{"formula": "initially bare Au(111), after adsorbing 1.1 Cl per nm²", "case": "reaction 1/2 Cl2(g) → Cl(surface), 0.87 nm² cell", "xc": "rev-vdW-DF2//r2SCAN+rVV10", "remark": "r2SCAN+rVV10 missed its lab check", "mean reaction energy (from zero up to this coverage) [eV]": -1.05}
{"formula": "rock-salt SrO supercell with 1 of its 16 Sr atoms replaced by Be", "case": "monodomain R3m crystal, stress-free lattice, a ≤ b ≤ c in the pseudocubic frame, fixed-strain values at 0 K", "xc": "r2SCAN+rVV10 with PBEsol's Born charges and ε∞", "remark": "not checked against measurements", "permittivity between fields of ±1 MV/cm (along c)": 15.5, "polarization induced by 1 MV/cm (along c) [μC/cm²]": 1.28, "energy density stored at 1 MV/cm (along c) [J/cm³]": 0.64}